First-principles data

a free-standing (011) film of 8 cation layers cut from polar orthorhombic (Pca21) HfO2, polar axis c, with 1 × (O²⁻ added on the positive face and O²⁻ taken off on the negative face) per 37 Å² cell by r2SCAN+rVV10 (remark: not checked against measurements; it may have no barrier to the lower form; only metastable) -> cation layer 1 effective coordination number (layers numbered from the +P face) 4.3, cation layer 2 effective coordination number (layers numbered from the +P face) 6.1, cation layer 3 effective coordination number (layers numbered from the +P face) 7.1, cation layer 4 effective coordination number (layers numbered from the +P face) 7.1, cation layer 5 effective coordination number (layers numbered from the +P face) 7.0, cation layer 6 effective coordination number (layers numbered from the +P face) 6.3
freestanding (110)-oriented tetragonal Hf0.5Zr0.5O2 (P42/nmc) thin film with a thickness of 8 cation layers, hkl relative to a 3.6 Å × 3.6 Å × 5.2 Å cell, alternating Hf and Zr cation planes, unpassivated by r2SCAN+rVV10 (remark: not checked against measurements; it may have no barrier to the lower form; only metastable) -> CN_eff (cation layer 1 from the surface, two-face average) 4.9, CN_eff (cation layer 2 from the surface, two-face average) 6.3, CN_eff (cation layer 3 from the surface, two-face average) 6.5, CN_eff (cation layer 4 from the surface, two-face average) 6.5